DFT results

At the r²SCAN level, Fe₂Pd₄Pt₃ [C2/m] shows a mean Bader basin volume (Fe) of 10.2 Å³, a mean Bader basin volume (Pd) of 14.8 Å³ and a mean Bader basin volume (Pt) of 17.2 Å³.
According to r²SCAN, Sc₂AsSe [R3m] has a shear modulus of 54.0 GPa, a Young's modulus of 134 GPa, a Poisson ratio of 0.24, a density of 4.87 g/cm³, a hydrostatic bulk modulus of 86.2 GPa and a universal anisotropy index of 0.17.
At the r²SCAN level, Hf₃TiN [Pm3̄m] shows a log moment slope with log volume of 2.70 and a hydrostatic bulk modulus of 154 GPa.
At the r2SCAN+rVV10 level, BaTeSe2 [C222] shows a width of hyperbolic range of 0.77 eV and a mean interband ε2 from 800 to 2500 nm of 7.0.
At the r2SCAN+rVV10 shifted to the HSE06 gap level, Tl₂B₂S₅ [Cmcm] shows an onset of direct absorption at 1 per μm of 3.02 eV, a calculated onset above band gap of 0.14 eV, an onset of direct absorption at 10 per μm of 3.38 eV, a direct absorption at 589 nm of 0.00 per μm and an efficiency of an ideal solar cell 0.5 μm thick by direct absorption of 4.3 %.
At the r²SCAN level, Rb3Sr(PO4)2 [C2/m] shows a mean electron mass of 2.20 m_e.
At the r2SCAN+rVV10 level, Rb4Pu3SnTe8 [R-3m] shows an energy of formation of -1.25 eV/atom.
According to r2SCAN shifted to the HSE06 gap + spin-orbit coupling, Cs₂TlIrF₆ [Fm3̄m] has a refractive index at long wavelengths of 1.69, an electronic permittivity of 2.86, a refractive index at 589 nm of 1.72, a Abbe number of 37, an onset of direct absorption at 1 per μm of 4.40 eV and a calculated onset above band gap of 0.75 eV.